Computed values

Q: What does r2SCAN+SOC give for Mo4W2Nb3 (P-3m1, #164) (remark: doubtful: it includes the strain energy of another functional's geometry)?
A: The energy of formation is -0.10 eV/atom.

Task: estimate the HSE06 result for AgZn7Pt (Fmm2, #42).
Answer: volume 14.9 Å³/atom

Task: estimate the r2SCAN+rVV10 result for neutral antisite Ga on the Pt sublattice in GaPt2Fe (I4/mmm, #139) (supercell size: 32 atoms).
Answer: density of states within about 0.4 eV of the Fermi level 0.491 states/eV per atom, spin polarisation near the Fermi level -49.16 %, net spin moment of the cell 27.08 μB and largest spin moment on one atom 3.220 μB

Task: estimate the PET-OMAD-S (machine-learned potential) result for AuK2Rb2Br2Cl (P2/m, #10).
Answer: energy of formation -1.41 eV/atom

Q: What does PBEsol give for a neutral native O interstitial in FrHO (Cmc21, #36) (supercell size: 36 atoms)?
A: The largest shift of a host atom is 0.448 Å.

Task: estimate the LDA result for FeK2O6I (Fm-3m, #225) (remark: not the ground state).
Answer: largest spin moment on one atom 3.987 μB

Task: estimate the PBE0 result for a substitutional P impurity at the C site (site 2 of 2) in LiC2O2 (C2/m, #12) (1 out of 20).
Answer: calculated widest gap near the Fermi level 2.636 eV, calculated gap between filled and empty levels 2.636 eV, net spin moment of the cell 1 μB and largest spin moment on one atom 0.125 μB

Q: What does r2SCAN give for ZrSc2Mg2 (Fmmm, #69)?
A: The volume is 23.5 Å³/atom.

Task: estimate the r2SCAN result for a substitutional In impurity at the Zn site in ZnPd4Mn3 (I4/mmm, #139) (1 out of 4).
Answer: lattice constant a 4.100 Å, lattice constant c 14.14 Å, mean distance from the doped site to its 12 nearest neighbours 2.804 Å and change in volume per atom 1.517 %

Task: estimate the r2SCAN result for the (10-10) surface of CsVI3 (P63/mmc) (6.9 Å film) (remark: not the ground state).
Answer: electron affinity 2.23 eV

Task: estimate the HSE06 result for a substitutional Br impurity at the F site (site 1 of 3) in MnSrF5 (C2/c, #15) (1 out of 20) (remark: not the ground state).
Answer: calculated gap between filled and empty levels 2.956 eV, net spin moment of the cell 16 μB and largest spin moment on one atom 3.442 μB

Q: What does HSE06 give for a (11-20)-oriented surface of Hf3O (P6322, #182) (film thickness 8.3 Å) (remark: doubtful: it includes the strain energy of another functional's geometry)?
A: The surface energy is 2.67 J/m2.

Task: estimate the r2SCAN+SOC result for a neutral B interstitial in Sc4Sb3Te (Cmmm) (32-atom cell, from the pure elements) (remark: doubtful: it includes the strain energy of another functional's geometry).
Answer: defect formation energy 2.64 eV

Task: estimate the PET-OMat-S (machine-learned potential) result for a neutral Pd vacancy (site 3 of 3) in Pd5Sn (Cmmm) (36-atom cell, Pd-rich).
Answer: defect formation energy 1.16 eV

Q: What does r2SCAN give for KGeTe3 (P-1, #2) (remark: doubtful)?
A: The hole mass (harmonic mean over directions) is 0.526 m_e.

Q: What does r2SCAN give for a (101)-oriented surface of SnSr4P (P4/mmm, #123) (film thickness 17.4 Å)?
A: The surface energy is 0.44 J/m2.